Simulation summary

crystal; symmetry; system; theory; remark; maximum zone-center phonon frequency (no LO-TO splitting) [cm^-1]
ordered Mg0.5Zn0.5S0.5Se0.5; P-4m2; +2% equibiaxial strain in (001); r2SCAN+D4; without LO-TO splitting; 375
CdSiP2; I-42d; -; r2SCAN; without LO-TO splitting; 477
Sc2In2BN5; R3m; -; r2SCAN; without LO-TO splitting; 718
Al5MoTi2; Pmmm; -; MACE-MPA-0 (machine-learned potential); without LO-TO splitting; 331
GaNi2IrB; P4/mmm; -; HSEsol; without LO-TO splitting; 736
ordered Ga0.5Al0.5P0.75Sb0.25; C2; -; LDA; without LO-TO splitting; 439
Sc2Ag3; I4/mmm; at 10 GPa; HSE06; without LO-TO splitting; 269
InGeGaTe3; I4mm; +1% equibiaxial strain in (100); PET-OMat-S (machine-learned potential); without LO-TO splitting; 148
beta-Co2As2O7; C2/m; at 5 GPa; r2SCAN; without LO-TO splitting; 1026
In4Sb3Bi; P-43m; -; MACE-MPA-0 (machine-learned potential); without LO-TO splitting; 168
ordered LuIn0.5Ga0.5N2; Amm2; -; r2SCAN; without LO-TO splitting; 618
ordered Sn0.25Ge0.75O; P1; +0.75% equibiaxial strain in (001); rVV10; without LO-TO splitting; 531